Compound	Space group	Functional	Calculated band gap [eV]
MnSnO6H6	R-3	r²SCAN+rVV10	1.65